Computed values

Compound, Space group, Case, Theory, Result, measured
rock-salt TiC, -, +0.75% biaxial strain in the (001) plane, PET-OMat-S (machine-learned potential), wavenumber of the lowest-lying optical phonon at the Brillouin zone centre (negative if imaginary) 445.2 cm⁻¹, -
SiC, P3m1, "+1.5% biaxial strain in the (0001) plane, other dimensions held", PBE, wavenumber of the lowest-lying optical phonon at the Brillouin zone centre (negative if imaginary) 164.5 cm⁻¹; ε_∞ (isotropic average) 7.166, "unstrained SiC (3C, F-43m): electronic permittivity 6.52"
B2 AuMg, Pm-3m, +2.4% uniaxial strain along [001], PBE, wavenumber of the lowest-lying optical phonon at the Brillouin zone centre (negative if imaginary) 185.8 cm⁻¹, -
Al2NP, P3m1, -1% biaxial strain in the (11-20) plane, PBE, wavenumber of the lowest-lying optical phonon at the Brillouin zone centre (negative if imaginary) 144.6 cm⁻¹, -
tetragonal rutile SnO2, -, -1.5% uniaxial strain along [001], LDA, wavenumber of the lowest-lying optical phonon at the Brillouin zone centre (negative if imaginary) 86.83 cm⁻¹, -
SnSiO4, Cmmm, -, LDA, wavenumber of the lowest-lying optical phonon at the Brillouin zone centre (negative if imaginary) 135.3 cm⁻¹; ε_∞ (isotropic average) 4.034, -
WMoS3Se, P3m1, -4.5% biaxial strain in the (0001) plane, PBE+D3(BJ), wavenumber of the lowest-lying optical phonon at the Brillouin zone centre (negative if imaginary) 35.95 cm⁻¹; ε_∞ (isotropic average) 12.91; zero-frequency electronic refractive index (directional average) 3.592, -
Cd2SeTe, P3m1, -1.6% biaxial strain in the (0001) plane, PBEsol, wavenumber of the lowest-lying optical phonon at the Brillouin zone centre (negative if imaginary) 27.81 cm⁻¹, -
LuYAl2O6, R32, -, MACE-MPA-0 (machine-learned potential), wavenumber of the lowest-lying optical phonon at the Brillouin zone centre (negative if imaginary) -48.26 cm⁻¹, -
ZrSe2, -, "freestanding sheet, +2.4% uniaxial strain along a shortest lattice vector, other dimensions held", PBE, wavenumber of the lowest-lying optical phonon at the Brillouin zone centre (negative if imaginary) 91.53 cm⁻¹, -
InGaTe2, P-6m2, -, PBE+D3(BJ), wavenumber of the lowest-lying optical phonon at the Brillouin zone centre (negative if imaginary) 18.16 cm⁻¹, -
Si2GeSn, P-4m2, "-3% uniaxial strain along [001], other dimensions held", MACE-MPA-0 (machine-learned potential), wavenumber of the lowest-lying optical phonon at the Brillouin zone centre (negative if imaginary) 85.86 cm⁻¹, -